| Crystal | Symmetry | Case | Functional | Remark | Result |
|---|---|---|---|---|---|
| bare molybdenum (110) substrate | - | band of the in-plane vibration of H bonded to three Mo (mixed with the up-and-down vibration of H bonded to three Mo; the 3rd highest in wavenumber of 3 such; 2 modes per cell) at the reacting site before the step SiH2* → SiH* + H* (earlier: SiH4 dissociates at its bond to H, then the fragment gives H to the face), cell area 1.1 nm² | r2SCAN+rVV10 | not checked against measurements | integrated IR absorption intensity per cell, polarised along the surface normal 0.3 km/mol |
| short-circuited TiN(111)/Hf0.5Zr0.5O2(001)/TiN(111) capacitor with a polar Pca2_1 film and Ti-terminated electrodes | - | 8 cation planes thick, ordered alloy, rock-salt TiN strained to fit the film, abrupt single-domain model, polarization counted from cubic fluorite, with 1/2 O removed and 1/2 F added for each outermost cation at its top interface, polarized away from the top interface | TASK on r2SCAN+rVV10 geometries | not checked against measurements; the film became distorted at an interface; the reference film became distorted at an interface | change in electron barrier height at the top interface relative to the stoichiometric interface -0.01 eV |
| gaseous AlMe(NH2)2 | - | name: diamido(methyl)aluminium | binary-encounter-Bethe (BEB) theory on G0W0 levels//ωB97X-D3(BJ) | this method missed its lab check | maximum total ionisation cross section by electron impact 12.0 Å² |
| gas-phase silylation NbH3Cp2 + SiH4 → NbH2(SiH3)Cp2 + H2 | - | - | transition-state theory with Eckart tunneling on r2SCAN-D4//ωB97X-D3(BJ) | not checked against measurements; a lower saddle may exist | log10(k_∞/cm³ molecule⁻¹ s⁻¹) at 100 °C -40.6; log10(k_∞/cm³ molecule⁻¹ s⁻¹) at 200 °C -34.9; log10(k_∞/cm³ molecule⁻¹ s⁻¹) at 300 °C -31.1; log10(k_∞/cm³ molecule⁻¹ s⁻¹) at 400 °C -28.4 |
| a-Al2O3-coated a-InGaZnO4 | - | added S atom (bonded to 2 O at 1.62 to 1.64 Å and 1 Al at 2.37 Å; 5.3 Å into the amorphous Al2O3 from the interface) at an O vacancy with added S (charge +4; 5.3 Å into the amorphous Al2O3 from the interface) in a stack | hybrid DFT (HSE06) | one small model of the interface; includes a wider rearrangement of the stack; atoms move off their sites | ground-state S partial charge from intrinsic atomic orbitals 0.96 e |
| orthorhombic HfO2 | Pca21 | interstitial O (O_i), overall spin moment 1 μB when the defect charge is -1, 0 μB when it is -2 | HSE06 + one-dimensional multiphonon theory | one charge is never the lowest (negative U); from an extrapolated curve; near or past the s-wave limit, so it only shows fast capture; depends on where the coupling is taken; such values missed their lab check badly, and real capture can be far faster | hole-capture cross section of the -2 charge state at 300 K, direct multiphonon process 1.1e-13 cm²; hole-capture cross section of the -2 charge state at 150 K, direct multiphonon process 1.8e-13 cm²; hole-capture cross section of the -2 charge state at 450 K, direct multiphonon process 8.7e-14 cm²; C_p (300 K, direct multiphonon capture, defect charge q = -2 before capture) 6.9e-07 cm³/s; E_a(σ_p) near 300 K, q = -2 before capture -0.02 eV |
| reaction Ru(C2H5)Cp(CO)2* → Ru(cyclo[CCHCHCHCH])(C2H5)(CO)2* + H* on Ru(0001) precovered with 5.0 O per nm² | - | surface cell area 1.59 nm² | harmonic transition-state theory on r2SCAN+rVV10//rev-vdW-DF2 | the same calculation in rev-vdW-DF2 missed its lab check on clean surfaces' barriers; may be too fast, as any rise to the separated fragments isn't counted | log10 of the forward rate constant in s⁻¹ at 200 °C 8.7; log10 of the forward rate constant in s⁻¹ at 300 °C 9.3; log10 of the forward rate constant in s⁻¹ at 400 °C 9.7 |
| gaseous PtBr2 | - | name: platinum dibromide | binary-encounter-Bethe (BEB) theory on G0W0 levels//ωB97X-D3(BJ) | not checked against measurements | electron collisional ionisation rate coefficient in a Maxwellian plasma with kT_e = 2 eV 4.6e-16 m³/s; electron collisional ionisation rate coefficient in a Maxwellian plasma with kT_e = 3 eV 3.8e-15 m³/s; electron collisional ionisation rate coefficient in a Maxwellian plasma with kT_e = 5 eV 2.4e-14 m³/s; electron collisional ionisation rate coefficient in a Maxwellian plasma with kT_e = 10 eV 1.2e-13 m³/s |
| cubic C | Fd-3m | S-Ge pair (S_C–Ge_C), charge -1, spin 1/2, about Cs symmetry, nucleus: C with 4 C at 1.53 to 1.55 Å, 2.36 Å from the atom with the most spin, mean of 2 alike | hybrid DFT (HSE06) | - | carbon-13 contact hyperfine coupling 26.0 MHz; ¹³C anisotropic hyperfine parameter b (A∥ = a + 2b) 1.25 MHz; atomic spin population (Voronoi partitioning) 0.018 electrons; s contribution to the site's PAW-sphere spin magnetisation 0.003 electrons; spin-up minus spin-down p occupation in the atom's PAW sphere 0.005 electrons |
| amorphous SiO2 with 4.1 OH per nm² | - | band of the O-H stretch of weakly hydrogen-bonded OH bonded to Hf and Si (one mode per cell) at the reacting site after the step O-H* + O-Hf(OMe)3* → (O)2Hf(OMe)2* + MeOH (earlier: Hf(OMe)4 monomer binds at O-H and loses OMe as MeOH), 1.5 nm² cell | DFT (PBEsol) | not checked against measurements; one small patch, and a learned potential made the glass; the product may have lower forms; rough, from few k-points | I_IR per cell (in-plane, x + y) 250 km/mol |
| zinc-blende GaAs | - | vacancy-Si pair (V_Ga–Si_As), overall spin moment 0 μB when the defect charge is -2, 1 μB when it is -3 | DFT (r2SCAN) | the pair isn't bound at some charges; this method missed its lab check | (2−/3−) defect level above the top of the valence band 0.92 eV; (2−/3−) defect level below the bottom of the conduction band 0.04 eV |
| cubic BAs | F-43m | fully relaxed (110)[1-10] shear deformation | DFT (r2SCAN) | - | linear-elastic shear modulus 111 GPa |
| the product complex of the gas-phase protolysis Rh(Me-amd)(CO)2 + PH3 → Rh(PH2)(CO)2 + HMe-amd | - | singlet; HMe-amd: N,N'-dimethylacetamidine, Me-amd: N,N'-dimethylacetamidinate | PBE0-D3(BJ)//ωB97X-D3(BJ) | not checked against measurements | enthalpy minus the summed enthalpies of the isolated reactants, all at 298 K -83.0 kJ mol⁻¹ |
| hexagonal Ti2AlN | P63/mmc | Sn substitutional on N (Sn_N) | PBEsol on r2SCAN geometries | not checked against measurements | Sn impurity formation energy, referenced to bulk Sn and N2 10.18 eV |
| ceria (CeO2) | Fm-3m | Ag on Ce's site | DFT (r2SCAN) | this charge state isn't settled | QTAIM charge of the Ag atom with the defect in the +5 charge state 1.26 e |
| trigonal V2N | P-31m | vacancy-assisted Pd migration, substituting for V, as a complex with a vacant V site | PBEsol on r2SCAN geometries | not checked against measurements; activation energies built on it missed their lab check | migration barrier in all three dimensions 2.83 eV; maximum saddle-point energy of the dopant-moving jumps, with the lowest dopant–vacancy pair as zero 0.99 eV |